Computed values

Within PBEsol, La3AlS (space group Pm-3m) is found to have a density of states within about 0.2 eV of the Fermi level of 0.632 states/eV per atom, a shear modulus (Hill average) of 28.12 GPa, a Young's modulus (Hill average) of 72.47 GPa, an elastic constant C11 of 145.9 GPa, an elastic constant C12 of 12.78 GPa and an elastic constant C44 of 14.40 GPa.
Within r2SCAN, intermetallic BaPt$_{2}$Cu$_{2}$ (space group I4/mmm, No. 139) is found to have a density of 10.97 g/cm³, a mean distance to the nearest neighbour of 2.706 Å, a lattice constant a of 4.326 Å, a lattice constant c of 10.59 Å and a mean distance from the Cu site to its 4 nearest neighbours of 2.552 Å.